the gas-phase reaction ZnH(OEt) → Zn + EtOH
functional: transition-state theory on ωB97M-V//PBE0-D3(BJ)
remark: not checked against measurements
log10 of the high-pressure rate constant in s⁻¹ (200 °C): -16.4
log10 of the high-pressure rate constant in s⁻¹ (300 °C): -11.1
log10 of the high-pressure rate constant in s⁻¹ (400 °C): -7.4

otherwise clean, siloxane-terminated (0001) surface of α-quartz SiO₂ at an adsorbed HF coverage of 2.8 nm⁻², 1.44 nm² cell
functional: r2SCAN+rVV10
remark: a rebuilt layer, which a real surface needn't reach
mean Bader charge (added H bonded to 1 O): 0.64 e
mean H-O bond length (added H bonded to 1 O): 0.970 Å

a-In–Ga–Zn–O with cation ratio In:Ga:Zn = 2:2:1, In atom (bonded to 5 O at 2.07 to 2.29 Å), defect-free, quenched sample 2
functional: HSE06 on r2SCAN geometries
remark: such values missed their lab check, which had only other elements; a learned potential made the glass
quadrupole coupling C_Q of ¹¹⁵In: -229 MHz

initially bare W(110), after adsorbing 28.3 H per nm², 0.85 nm² cell
functional: RPBE//r2SCAN+rVV10
remark: r2SCAN+rVV10 missed its lab check on level shifts
work function: 4.25 eV
change in work function from the unmodified surface: -0.39 eV

amorphous InGaZnO4 of low density (5.24 g/cm³), O atom (bonded to 2 In and 2 Ga; to 2 In and 1 Ga without the defect; 2.80 Å from the defect) at interstitial H (charge -1; as H on metal; nearest metals Zn at 1.8 Å, In at 1.9 Å, Zn at 2.7 Å, Ga at 2.7 Å and In at 2.8 Å)
functional: r2SCAN
remark: not checked against measurements; a learned potential made the glass; usually not the lowest form at this charge; includes a lasting rearrangement of the glass; without the cell's charged background, about 0.2 eV higher per unit of positive charge; with the core hole its sign may differ
initial-state O 1s binding-energy shift (relative to its element's mean in the defect-free film): 0.00 eV
initial-state O 1s binding-energy shift (relative to the same atom without the defect): -0.01 eV

one Co atom on defect-free freestanding single-layer GaS
functional: r2SCAN+rVV10
remark: this method missed its lab check
binding energy (at its deepest site, against the free atom, positive if bound): 3.43 eV
energy relative to the free atom (at the transition state for passing through): -1.49 eV
energy relative to bulk Co (at its deepest site): 1.46 eV
energy relative to bulk Co (at the transition state for passing through): 3.40 eV

nonpolar orthorhombic Pbcn HfO₂ co-doped with 6.25% V on the cation sublattice and 3.12% N on the anion sublattice, stress-free, one quasi-random Hf30V2O62N2 cell
functional: HSE06 on r2SCAN+rVV10 geometries
remark: not checked against measurements
highest filled level relative to the polar Pca21 phase's (aligned at the anions): -0.16 eV
lowest empty level relative to the polar Pca21 phase's (aligned at the anions): 0.11 eV

(001)-oriented polar orthorhombic Hf₀.₅Zr₀.₅O₂ (space group Pca2_1) between short-circuited (110)-oriented molybdenum electrodes, 8 cation planes thick, ordered alloy, bcc Mo strained to fit the film, abrupt single-domain model, polarization counted from cubic fluorite, with La in place of all the outermost cations and 1/2 O removed for each outermost cation at its top interface, polarized toward the top interface
functional: RPBE on r2SCAN+rVV10 geometries
remark: not checked against measurements
shift of the top interface's electron barrier from the stoichiometric interface's: 0.10 eV

initially bare Al(111), after adsorbing 1.2 F per nm², removal of one surface atom as AlF(g), 0.83 nm² cell
functional: RPBE//r2SCAN+rVV10
remark: not checked against measurements; an upper bound
removal energy (at the easiest site found, with any ligands taken from the surface): 1.78 eV

β-Si₃N₄(0001) (6.0 NH₂/nm², 6.0 NH/nm²), adsorbed product of the step N-Hf(NEtMe)3* + N2H4 → N-Hf(NEtMe)2(NHNH2)* + HNEtMe (earlier: Hf(NEtMe)4 binds at N-H and loses NEtMe as HNEtMe), coverage 0.67 per nm²
functional: r2SCAN on r2SCAN+rVV10 geometries
remark: the product may have lower forms
shift of the vacuum level by the adsorbate (relative to the adsorbate-free surface): 0.34 eV

W(110)/Ta₃SiN₂/W(110) heterostructure with bcc W and a melt-and-quench Ta₃SiN₂ layer of about 10 Å, the lowest in energy of 3 small samples, listed from the bottom up, close-packed rows parallel
functional: RPBE
remark: the same calculation in r2SCAN missed its lab check; a learned potential made the glass
rigid work of separation (at the weakest rigid cut): 4.19 J/m²
relaxed work of separation (at the weakest rigid cut): 3.02 J/m²
rigid work of separation (between the lower W and the Ta3SiN2): 5.21 J/m²
rigid work of separation (between the Ta3SiN2 and the upper W): 5.00 J/m²

the gas-phase ion-pair formation e⁻ + Mo(NtBu)(NH2)2 → Mo(NtBu)(NH2)⁺ + NH2⁻ + e⁻
functional: PBE0-D3(BJ)//ωB97X-D3(BJ)
remark: not checked against measurements; a ground state's spin is unsure
thermochemical threshold energy at 0 K: 9.19 eV

gaseous Zr(NH2)(NMe2)2, name: amidobis(dimethylamido)zirconium
functional: ωB97M-V without VV10//ωB97X-D3(BJ)
remark: not checked against measurements
mean static electronic polarizability: 20.8 Å³

gas-phase reaction Ti(NMe2) → Ti + NMe2
functional: PBE0-D3(BJ)
Ti-N distance to the leaving ligand in the reactant: 1.914 Å
total Wiberg-Mayer bond order to the leaving ligand: 0.98
relaxed force constant of the bond that breaks: 294 N/m
Bader charge on the leaving ligand in the reactant: -0.62 e
electronic dissociation energy to unrelaxed fragments: 309 kJ/mol

SiMe3(OEt) adsorbed on Si(100)-(2×1), with one H on each dimer atom, coverage 0.85 per nm², intact
functional: HSE06-D3//r2SCAN+rVV10
remark: not checked against measurements
adsorption energy (negative if bound): -0.53 eV

amorphous HfO2 with 6.7 OH per nm², reaction MoO2Cl2 → MoO2Cl* + Cl* at a full inhibitor layer of butylphosphonic acid (bound by BuPO3H2 + OH* → PC4H10O3* + H2O; 3.3 per nm²), 1.19 nm² cell, gas at 10 Pa
functional: transition-state theory on optB88-vdW//r2SCAN+rVV10
remark: not checked against measurements; an unconfirmed saddle; one patch of a glass that a learned potential made; with estimated vibrations
log10 of the rate constant of the reaction from the adsorbed state in s⁻¹ (400 °C): 7.3

amorphous In-Zn oxide (In:Zn = 1:3), O atom (neighbours In at 2.06 Å (which has 6 O), In at 2.07 Å (4 O), In at 2.25 Å (6 O); 2.73 Å from the defect) at an O vacancy (charge +1; the missing O was bonded to 1 In and 3 Zn; nearest metals In at 1.9 Å, Zn at 2.2 Å, Zn at 2.5 Å, Zn at 2.5 Å and In at 3.3 Å)
functional: r2SCAN
remark: a learned potential made the glass; it may ionize in a larger cell; this form is never the stable one in HSE06
net s spin on the atom (in its PAW sphere): 0.007 electrons
net p spin on the atom (in its PAW sphere): 0.041 electrons

La2Zn3Ge6 (Cmcm), r2SCAN structure, axes c < a < b
functional: r2SCAN
ballistic conductance per area (across the (111) plane): 0.212 ×10¹⁵ S/m²

Pca2₁ Hf₀.₅Zr₀.₅O₂ with 3.12% Mg on cation sites, compensated by vacancies on 1.56% of O sites, (111) film at -1% biaxial strain, one quasi-random Zr16Hf15MgO63 cell, uniform polarization reversal through the tetragonal structure
functional: LDA
remark: not checked against measurements
switching barrier: 45.3 meV per formula unit
energy of the reversed state relative to the start, with the dopants left in place: 11.6 meV per formula unit
spontaneous polarization (half the charge switched along c): 53.6 μC/cm²

a-In–Ga–Zn–O with cation ratio In:Ga:Zn = 1:2:1, Ga atom (neighbours O at 1.81, 1.86 and 1.92 Å; H at 1.55 Å; nearest metal Zn at 2.99 Å; 1.55 Å from the defect) at an O vacancy holding one H (charge -1; as H on metal; the missing O was bonded to 3 In and 1 Ga; nearest metals Ga at 2.3 Å, In at 2.3 Å, In at 2.4 Å, In at 2.5 Å and Zn at 3.1 Å)
functional: r2SCAN
remark: not checked against measurements; a learned potential made the glass; it may ionize in a larger cell; metals trap two of the electrons, and in HSE06 such forms are almost never as stable as charge +1; includes a lasting rearrangement of the glass; without the cell's charged background, about 0.2 eV higher per unit of positive charge; with the core hole its sign may differ
initial-state Ga 1s binding-energy shift (relative to its element's mean in the defect-free film): 0.10 eV
initial-state Ga 1s binding-energy shift (relative to the same atom without the defect): -0.11 eV

interstitial H near the interface of amorphous SiO₂ on amorphous InGaZnO₄ (model 2), 2.0 Å into the amorphous SiO2 from interface 2, bonded to 1 O at charge +1, bonded to 1 Ga + 1 In at charge -1
functional: HSE06
remark: one site in one model; one charge is only metastable; its depth differs with its charge; this method missed its lab check; includes rebonding
mass-weighted displacement ΔQ between the charge states (+1/-1): 12.7 amu^½ Å

diamond-cubic Ge (Fd3̄m), F interstitial (Fᵢ), at the measured lattice, charge +1
functional: r2SCAN
remark: such values missed their lab check; one k-point can split like atoms by about 0.3 eV
initial-state Ge 2p binding-energy shift from the perfect crystal (mean over 2 atoms 4.0 Å from the defect's centre): 0.26 eV
initial-state Ge 2p binding-energy shift from the perfect crystal (mean over 2 atoms 4.1 Å from the defect's centre): 0.26 eV
initial-state Ge 2p binding-energy shift from the perfect crystal (one atom 4.3 Å from the defect's centre): 0.25 eV

pseudomorphic Mg/Nb(100), 2 monolayers
functional: r2SCAN+rVV10
work function: 3.66 eV
shortest distance from the first layer to substrate Nb: 3.00 Å
magnitude of the top layer's Hirshfeld spin moment per atom: 0.00 μB

second transition state in the aqueous oxidation of the Si-Si bond of SiH(SiH3)2-SiH3 (a cluster model of silicon) by HO2⁻, 3 further explicit waters, etchant at 1 mol/L, multistep oxidation; at this point: Si-O forms, Si-Si breaks, O-O breaks and H transfer
functional: B3LYP-D4/C-PCM
Si-Si distance (bond to the leaving group): 2.509 Å
magnitude of the imaginary frequency: 259 cm-1
Si-O distance (forming bond): 2.649 Å
angle between the forming bond and the bond to the leaving group: 40 degrees

HCl adsorbed on GaN(10-10), with one OH on each top Ga and one H on each top N, coverage 1.01 per nm², reacted: split into Cl (unbound) and H (on O), 1 Cl-H bond opened
functional: HSE06-D3//r2SCAN+rVV10
remark: not checked against measurements
reactive adsorption energy from the gas (negative if exothermic): -0.99 eV

fluorinated alpha-Al₂O₃(0001), 10.2 F/nm², top Al atom (originally bonded to 3 F and 3 O), in a rebuilt form of the surface, 1.37 nm² cell
functional: r2SCAN+rVV10
remark: the starting site has a lower form; the surface has many rebuilt forms, and lower ones may exist
Bader charge of the Al atom: 2.62 e
length of the Al atom's shortest bond to the surface: 1.88 Å

gallium antimonide (GaSb) (F4̄3m), coherent twin boundary with (111) as the twin plane, a rotation twin, under 2% tensile biaxial strain in the plane
functional: HSE06 on r2SCAN geometries
step in an electron's potential energy across the fault (going towards the cation face): -0.003 eV

N at the symmetric (112̄3)[11̄00] tilt GB in Ru (hcp), interstitial, 3.63 solute atoms per nm²
functional: r2SCAN
shortest N-Ru distance: 1.99 Å
Bader charge of the N solute: -1.04 e
expansion normal to the boundary, relative to the clean one: 0.19 Å

Co (bulk) (P63/mmc), etch reaction Co(s) + 3 CO(g) → Co(CO)3(g)
functional: rev-vdW-DF2//r2SCAN+rVV10
remark: only r2SCAN+rVV10 has a lab check's verdict
overall reaction energy per atom removed: -0.65 eV

B-Nb₂O₅ (C2/c), Ru interstitial (Ruᵢ)
functional: r2SCAN with HSE06 band edges
remark: a lower state may be missing; an unsure finite-size correction; a charge may not be stable; such peaks were too low in GaN
emission peak if radiative (electron capture at charge +4): 1.42 eV

the reaction SiH3SiH* → SiH3* + SiH* on Si-terminated Mo3Si(110)
functional: harmonic transition-state theory on RPBE//rev-vdW-DF2
log10 of the backward rate constant in s⁻¹ (300 °C, per site at unit coverages): 7.8

Ru-Al compound RuAl (Pm3̄m), Pd substituting for Ru at the (112) antiphase boundary, with a shift of 1/2[11-1], after sliding sideways from the ideal structure
functional: PBEsol on r2SCAN geometries
remark: not checked against measurements
segregation energy (on the site nearest the fault plane, negative if bound): 0.775 eV
segregation energy (on the lowest site near the fault, negative if bound): 0.315 eV